Computed values

r2SCAN-D4//ωB97X-D3(BJ) run on gaseous ZnMe(iBu), name: isobutyl(methyl)zinc (remark: this method's mean absolute error is over its lab check's limit) finished: vertical ionization energy = 8.55 eV
ωB97M-V//ωB97X-D3(BJ) run on gaseous CuCp(C2Me2), name: (2-butyne)(cyclopentadienyl)copper (remark: not checked against measurements) finished: vertical ionization energy = 7.03 eV, adiabatic ionization energy = 6.90 eV
r2SCAN-D4//ωB97X-D3(BJ) run on gaseous InMe2(OMe), name: methoxodimethylindium (remark: not checked against measurements) finished: vertical ionization energy = 8.73 eV, adiabatic ionization energy = 8.04 eV, adiabatic electron affinity = 0.61 eV, anion vertical detachment energy = 1.36 eV
ωB97M-V//ωB97X-D3(BJ) run on gaseous LaCl2, name: lanthanum dichloride finished: vertical ionization energy = 5.95 eV
r2SCAN-D4//ωB97X-D3(BJ) run on gaseous SnMe3(tBu), name: (tert-butyl)trimethyltin (remark: not checked against measurements) finished: vertical ionization energy = 8.15 eV, adiabatic ionization energy = 7.30 eV
CCSD(T)//ωB97X-D3(BJ) run on gaseous Al(vinyl), name: vinylaluminium (remark: not checked against measurements) finished: vertical ionization energy = 8.02 eV, adiabatic ionization energy = 7.91 eV
ωB97M-V//ωB97X-D3(BJ) run on gaseous SnMe(OMe), name: methoxo(methyl)tin (remark: not checked against measurements) finished: vertical ionization energy = 8.39 eV, adiabatic ionization energy = 8.09 eV, vertical electron affinity = 0.50 eV, adiabatic electron affinity = 0.66 eV, anion vertical detachment energy = 0.85 eV
PBE0-D3(BJ)//ωB97X-D3(BJ) run on gaseous Ta(GeH3)Cl4, name: tetrachloro(germyl)tantalum (remark: not checked against measurements) finished: vertical ionization energy = 9.38 eV, adiabatic ionization energy (the cation is rearranged) = 8.09 eV, vertical electron affinity = 1.99 eV, adiabatic electron affinity = 2.36 eV, anion vertical detachment energy = 2.75 eV
ωB97M-V//ωB97X-D3(BJ) run on gaseous Si(tBu)F2, name: (tert-butyl)difluorosilicon (remark: not checked against measurements) finished: vertical ionization energy = 8.22 eV, adiabatic ionization energy = 7.18 eV, vertical electron affinity = 1.12 eV, anion vertical detachment energy = 2.30 eV
CCSD(T)//ωB97X-D3(BJ) run on gaseous HfCl(NH3), name: amminechlorohafnium (remark: not checked against measurements) finished: vertical ionization energy = 5.97 eV, adiabatic ionization energy = 5.91 eV, vertical electron affinity = 0.19 eV
PBE0-D3(BJ)//ωB97X-D3(BJ) run on gaseous TeEtF, name: ethylfluorotellurium (remark: not checked against measurements) finished: vertical ionization energy = 8.32 eV, adiabatic ionization energy = 8.25 eV, vertical electron affinity = 0.31 eV, adiabatic electron affinity = 1.00 eV, anion vertical detachment energy = 1.91 eV
PBE0-D3(BJ)//ωB97X-D3(BJ) run on gaseous Sr(C5Me5), name: (pentamethylcyclopentadienyl)strontium (remark: not checked against measurements) finished: vertical ionization energy = 4.70 eV, adiabatic ionization energy = 4.62 eV, vertical electron affinity = 0.64 eV, adiabatic electron affinity = 0.72 eV, anion vertical detachment energy = 0.75 eV